First-principles data

The Al_{As} defect in SrIr2As2 (space group I4/mmm) (1 in every 10 substituted) was studied in HSE06, where its substitution energy equals -0.45 eV. Within GGA-PBEsol, the Ge_{As} defect (site 3 of 5) in In2Ga6As5Sb3 (space group P3m1) (1 in every 15 substituted) (remark: doubtful) is found to have a substitution energy of 0.70 eV. The K_{Y} defect in YB6 (space group Pm-3m) (1 in every 4 substituted) was studied in HSE06 (remark: doubtful), where its substitution energy equals 1.34 eV. The Au_{Al} defect (site 1 of 2) in D022 TaAl3 (1 in every 27 substituted) was studied in OFR2 (remark: doubtful: it includes the strain energy of another functional's geometry), where its substitution energy equals 0.64 eV. Within SG4, the P_{Ge} defect in GeAs2Te4 (space group R-3m) (1 in every 4 substituted) (remark: doubtful: it includes the strain energy of another functional's geometry) is found to have a substitution energy of 1.25 eV. Within MACE-MPA-0+D3(BJ) (machine-learned potential), the Te_{I} defect (3-fold site) in orthorhombic EuI2 (space group Pbca) (1 in every 16 substituted) is found to have a substitution energy of 1.52 eV. Within GGA-PBEsol, the Zn_{Pt} defect in La2Pt2Pd4B (space group I4/mmm) (1 in every 8 substituted) is found to have a substitution energy of 1.84 eV. The Sn_{Si} defect (site 3 of 5) in 15R-SiC (1 in every 20 substituted) was studied in PET-OMAD-S+D3(BJ) (machine-learned potential), where its substitution energy equals 3.10 eV. The S_{C} defect in α-Ti3AlC2 (1 in every 16 substituted) was studied in MACE-MPA-0 (machine-learned potential), where its substitution energy equals 0.48 eV. The F_{O} defect (site 1 of 4) in CuZnP2O7 (space group C2) (1 in every 28 substituted) was studied in r²SCAN+rVV10 (remark: doubtful: it includes the strain energy of another functional's geometry), where its substitution energy equals 0.79 eV. The In_{Pb} defect (site 3 of 3) in Pb5CdS6 (space group C2/m) (1 in every 15 substituted) was studied in r²SCAN+SOC (remark: doubtful: it includes the strain energy of another functional's geometry), where its substitution energy equals 0.20 eV. Within PET-OMat-S (machine-learned potential), the Rh_{Sn} defect in NiAs-type SnCu (space group P6_3/mmc) (1 in every 16 substituted) is found to have a substitution energy of 0.99 eV. The Ge_{Al} defect (next to 6 Al, 4 Co, 3 Ir and 1 Ni) in IrCo2NiAl4 (space group R-3m) (1 in every 16 substituted) was studied in r²SCAN (remark: doubtful: it includes the strain energy of another functional's geometry), where its substitution energy equals 1.41 eV. The I_{Se} defect (site 3 of 5) in Pb2Sn4SSe5 (space group P1) (1 in every 10 substituted) was studied in HSE06, where its substitution energy equals 0.76 eV. Within r²SCAN, the Ge_{Co} defect in Heusler Co2FeSi (1 in every 16 substituted) is found to have a substitution energy of 3.62 eV. Within PBEsol+D3, Si substituting for In in LiCd2InTe4 (space group I-42m) (1 in 4) (remark: doubtful) is found to have a substitution energy of 1.67 eV. The Sn_{In} defect (site 1 of 4) in In4GaAl2N7 (space group Cm) (1 in every 8 substituted) was studied in HSE06 (remark: doubtful: it includes the strain energy of another functional's geometry), where its substitution energy equals 1.11 eV. The S_{As} defect (site 1 of 5) in In5GaAs5Sb (space group Cm) (1 in every 15 substituted) was studied in r²SCAN (remark: doubtful), where its substitution energy equals -0.05 eV. Within optB88-vdW, In substituting for Pd in NbPd2 (space group Immm) (1 in 18) (remark: doubtful: it includes the strain energy of another functional's geometry) is found to have a substitution energy of 0.63 eV. The Pb_{Al} defect (site 2 of 3) in GaAlP2 (space group C2) (1 in every 9 substituted) was studied in LDA (remark: doubtful: it includes the strain energy of another functional's geometry), where its substitution energy equals 2.62 eV. Within LDA, P substituting for Te in La5InTe4 (space group I4/m) (1 in 16) (remark: doubtful: it includes the strain energy of another functional's geometry) is found to have a substitution energy of 0.09 eV. The C_{Se} defect in Cu2ZnSnSe4 (space group I-42m) (1 in every 16 substituted) was studied in r²SCAN, where its substitution energy equals 3.99 eV. Within GAM, the Se_{Sb} defect in BaMg2Sb2 (space group C2/c) (1 in every 16 substituted) (remark: doubtful: it includes the strain energy of another functional's geometry) is found to have a substitution energy of -0.75 eV. Within GGA-PBEsol, Lu substituting for Sc in ScAgZrSe4 (space group Imma) (1 in 4) is found to have a substitution energy of -0.16 eV.